rock salt Zn0.67Mg0.33O with Ca on 16.7% of the cation sites, stress-free, one quasi-random Zn24Mg16Ca8O48 cell
functional: r2SCAN+rVV10
effective coordination number of O: 5.7
mean bond length of O: 2.151 Å

monoclinic zirconium(IV) oxide [P2₁/c, No. 14], F substitutional on O neighboring an Y substitutional on Zr, charge +1, spin 1/2, on the O site with 3 Zr at a mean 2.09 Å, about C1 symmetry, nucleus: O with 3 Zr at 2.05 to 2.18 Å, 2.82 Å from the atom with the most spin
functional: HSE06
principal ¹⁷O hyperfine value (smallest in size): -0.03 MHz
principal ¹⁷O hyperfine value (middle in size): 0.29 MHz
principal ¹⁷O hyperfine value (largest in size): -22.5 MHz
core-polarization part of the isotropic ¹⁷O hyperfine coupling: 6.31 MHz

hexagonal lanthanum sesquioxide [P3̄m1, No. 164], N substitutional on O, net spin 2 μB at charge +3 and 1 μB at charge +2
functional: DD-r2SCAN
remark: one charge is never the lowest (negative U); such values missed their lab check
vertical emission energy if radiative (electron capture at charge +3): 2.65 eV
vertical photoionization energy (electron release from charge +2): 5.38 eV

the reaction O3* → O2* + O* on Ru(0001) precovered with 2.0 CH2CHCHCH2 per nm², 1.02 nm² cell
functional: RPBE//rev-vdW-DF2
remark: no saddle, as the path falls straight to the products; a reactant or product has no intact minimum; further bonds break past the saddle
energy of the proposed path's top relative to the gas-phase reactant: -2.73 eV

hexagonal tungsten monocarbide (WC) [P6̄m2, No. 187], Os interstitial defect
functional: RPBE on r2SCAN geometries
remark: not checked against measurements
solution energy (against bulk Os): 11.57 eV

anatase TiO₂(001) hydroxylated to 4.7 terminal OH groups/nm², Ti atom (in C9H24N3Ti; bonded to 3 N, and to O of the surface) of the adsorbed product of the step O-H* + Ti(NEtMe)4 → O-Ti(NEtMe)3* + HNEtMe, coverage 0.78 per nm²
functional: HSE06 ΔSCF on r2SCAN+rVV10 geometries
remark: its lab check passed, but had no case like this; the real surface's full reconstruction is left out; its calibration, in a metal, may not carry over; the product may have lower forms; less sure for a transition metal in a compound
core-level Ti 2p3/2 binding energy (from the vacuum level of the adsorbate-free surface, calibrated to one measured line): 460.86 eV

amorphous phase of In-Ga-Zn-O with 1:3:6 cation stoichiometry, O atom (bonded to 4 Zn; 3.22 Å from the defect) at interstitial H (charge +1; as a hydroxyl; nearest metals Zn at 2.3 Å, Zn at 2.4 Å, Ga at 2.5 Å, Zn at 2.6 Å and Ga at 2.7 Å)
functional: r²SCAN
remark: such values missed their lab check; a learned potential made the glass
quadrupole coupling C_Q of ¹⁷O: -3.01 MHz
field-gradient asymmetry η: 0.32

bare bixbyite Y2O3(111), top Y atom (originally bonded to 5 O) carrying 3 Cl and 1 NH3 (the surface has 3 H on its O atoms), 1.94 nm² cell
functional: r2SCAN+rVV10
remark: a state may be metastable
Bader charge of the Y atom: 2.19 e
total Bader charge of the ligands: -2.40 e
outward displacement of the Y atom: 0.81 Å
length of the Y atom's shortest bond to the surface: 2.15 Å